- bilayer of α-In2Se3-type In2Te3 (fourfold side down) on α-In2Se3-type In2Te3 (fourfold side up) sliding from AcBbA BaAcB to AcBbA CbBaC stacking, sites lettered from the bottom, anions in capitals: rev-vdW-DF2 (remark: not checked against measurements; rough, as the fitted sliding curve is poor; sensitive to the choice of valence shells) peak interlayer shear stress (out of AcBbA CbBaC stacking) 405 MPa
- a parallel bilayer of GaSe-type AlSe on HfSe2 sliding from AbC AbbA to AbC BccB stacking, sites lettered from the bottom, anions in capitals, strained to a common lattice: LDA (remark: not checked against measurements) peak interlayer shear stress (out of AbC AbbA stacking) 451 MPa